Crystal & Space group & Case & Theory & Remark & Result \\
\hline
Si–Ge bond cleavage in Si(SiH$_{3}$)$_{2}$(OH)-GeH$_{3}$ (a cluster model of SiGe) by F⁻ in aqueous solution & - & plus 3 explicit H2O, etchant conc. 1 M, proceeding directly with no adduct on a path other than the lowest found & r²SCAN-D4/SMD//B3LYP-D4 & this method missed its lab check; ωB97M-V's barriers for Ge and SiGe are far above those from measured etch rates & overall free-energy barrier ΔG‡ (25 °C, largest climb from the reactants or any earlier minimum) 55.8 kJ mol⁻¹ \\
α-cristobalite SiO2(101) with 4.9 single silanols per nm² & - & surface O atom (bonded to H and Si, and to Ga of the adsorbate; donating an H bond to O; level with the adsorbate-free surface's top heavy atom) beside the adsorbed product of the step O-GaMe2* + O3 → O-GaMe(CH2-OOOH)* (earlier: GaMe3 binds at O-H and loses Me as CH4), coverage 0.61 per nm² & r²SCAN+rVV10 & the product may have lower forms & d_O-H 0.97 Å; d_O-Si 1.67 Å; O–Ga bond length to the adsorbate 2.26 Å; d(H···O) of the donated H-bond 2.30 Å \\
O-site N in amorphous In-Ga mixed oxide ([In]:[Ga] = 1:2) & - & Q = 0, N coordination: 3 × Ga at 1.92, 1.95, 1.98 Å & r²SCAN & a learned potential made the glass & Bader partial charge on that nitrogen -1.17 e \\
CH$_{3}$C(CH$_{3}$)(O)NC(CH$_{3}$)N adsorbed on the Cu(111) surface & - & - & rev-vdW-DF2 & this method missed its lab check & formation energy referenced to gas-phase CH$_{4}$, NH$_{3}$, H$_{2}$O and H$_{2}$ 5.58 eV \\
TiAl$_{3}$ & I4/mmm, #139 & [010](001) slip, interplanar spacing 2.14 Å at the slip plane & r²SCAN & - & Burgers vector magnitude of the slip 3.825 Å \\
polar orthorhombic (Pca21) Hf0.5Zr0.5O2 with Y on 6.25% of the cation sites and compensating vacancies on 1.56% of the O sites & - & (001) film at -1% biaxial strain, one quasi-random Hf15Zr15Y2O63 cell, single domain, axis 1 the long one and 3 along the polarization as counted from fluorite & r²SCAN & not checked against measurements & elastic stiffness constant C$_{44}$ 87 GPa; elastic stiffness constant C$_{55}$ 83 GPa; elastic stiffness constant C$_{66}$ 123 GPa \\
intermediate in the aqueous cleavage of the Si-N bond of Si(NH2)2(OH)-N(SiH3)2 (a cluster model of silicon nitride) by F⁻ & - & 3 further explicit waters, etchant at 1 mol/L, associative path; at this point: adduct & B3LYP-D4/C-PCM & - & length of the Si–N bond to the leaving group 1.780 Å; new Si–F bond length 1.817 Å; angle between the newly formed bond and the leaving-group bond 88 ° \\
isolated system of one neutral calcium atom and one neutral yttrium atom & - & unrestricted formalism, lowest electronic state obtained & scalar-relativistic r²SCAN & - & ⟨S²⟩(R = 2 Å) 3.82; ⟨S²⟩(R = 2.2 Å) 3.78; ⟨S²⟩(R = 2.4 Å) 3.83; ⟨S²⟩(R = 2.6 Å) 1.90; ⟨S²⟩(R = 2.8 Å) 1.93 \\
(0001) face of beta-Si$_{3}$N$_{4}$ carrying 6.0 NH$_{2}$ and 6.0 NH groups per square nanometer & - & etch step (*N)2(*NH)SiBr + HF(g) → (*N)2(*NH)SiF + HBr(g) (HF replacing Br), 1.50 nm² surface cell & r²SCAN+rVV10 & charges from the smooth valence density & QTAIM charge of the reacting Si atom in the transition state 2.95 e; QTAIM charge of the reacting Br atom in the transition state -0.72 e; QTAIM charge of the reacting F atom in the transition state -0.82 e; QTAIM charge of the reacting H atom in the transition state 0.71 e \\
wurtzite GaN alloyed with Ca and Hf at 16.7% and 16.7% of the cation sites, respectively & - & (0001) layer biaxially strained by -2%, one Ga$_{32}$Ca$_{8}$Hf$_{8}$N$_{48}$ quasirandom cell, no configurational averaging & GGA-PBEsol & not checked against measurements & low-frequency dielectric constant for E ⊥ c, clamped cell 11.41; static dielectric constant along c at fixed strain 13.25 \\
gaseous GaCl2(OCH2CF3) & - & name: dichloro(2,2,2-trifluoroethoxo)gallium & ωB97M-V//ωB97X-D3(BJ) & - & Ga 4s character of the excess-electron orbital in the relaxed anion 36 %; Ga 4p character of the excess-electron orbital in the relaxed anion 26 %; Cl 3p character of the excess-electron orbital in the relaxed anion 24 %; share of the attached electron's orbital in the relaxed anion not accounted for by the isolated atoms' occupied shells 8 %; root-mean-square (RMS) radius of the orbital occupied by the extra electron in the geometry-optimized anion 2.0 Å \\
Ni & Fm-3m & N migration by the interstitial mechanism, ferromagnetic, under 1 bar of N2, as if the solution stayed dilute and no compound formed & PBEsol + harmonic transition-state theory on rescaled RPBE geometries and vibrations & the same calculation in RPBE missed its lab check on diffusivities & base-10 logarithm of the permeability in atoms per meter per second at 100 °C -7.0; base-10 logarithm of the permeability in atoms per meter per second at 400 °C 4.2; base-10 logarithm of the permeability in atoms per meter per second at 800 °C 9.5 \\
bixbyite In$_{2}$O$_{3}$ & - & O-O pair (O$_{i}$–O$_{i}$), charge +1, spin 1/2, about C1 symmetry, nucleus: In with 6 O at 2.09 to 2.23 Å, 2.2 Å from the atom with the most spin & r²SCAN on HSE06 geometries & the isotropic part lacks core polarization & Fermi contact hyperfine parameter a of ¹¹⁵In -38.3 MHz; axial hyperfine parameter b for indium-115 (with A∥ = a + 2b) -1.34 MHz \\
graphite (0001) substrate & - & one impact of a neutral 14 eV Ar atom, 60° off-normal incidence, aimed along a line 1.62 Å from one top-layer C atom and 0.99 Å from another, substrate temperature 0 K, depths relative to the highest substrate atom, negative above it & r²SCAN molecular dynamics & one trajectory, not a mean & projectile's kinetic energy 1.3 fs into the simulation 14.03 eV; projectile's kinetic energy 9.2 fs into the simulation 13.99 eV; projectile's kinetic energy 17.1 fs into the simulation 13.85 eV; projectile's kinetic energy 25.1 fs into the simulation 13.37 eV; projectile's kinetic energy 33.3 fs into the simulation 12.20 eV; projectile's kinetic energy 42 fs into the simulation 10.74 eV \\
the gas-phase reaction TeH(NEt2) → Te + HNEt2 & - & - & ωB97M-V//PBE0-D3(BJ) & not checked against measurements; the products need a change of spin & single-step barrier height in enthalpy at 298 K 137.5 kJ mol⁻¹; Gibbs activation energy of the one-step reaction at 298 K and 1 bar 139 kJ mol⁻¹; Gibbs activation energy of the one-step reaction at 500 K and 1 bar 140 kJ mol⁻¹; Gibbs activation energy of the one-step reaction at 700 K and 1 bar 142 kJ mol⁻¹ \\
amorphous HfO2 between Ru(0001) electrodes & - & Hf atom (bonded to 5 O at 2.03 to 2.15 Å and 3 Ru at 3.05 to 3.57 Å; 2.8 Å into the amorphous HfO2 from the electrode's outer plane) in a stack & LAK ΔSCF on r²SCAN geometries & atoms' shifts narrowly missed their lab check; one small model of the interface; the stack has a lower, rebuilt form; the oxide's binding energies are probably too high & E$_{B}$^F(Hf 4f, solid) − E$_{B}$^V(Hf 4f, HfF$_{4}$ gas) -9.06 eV \\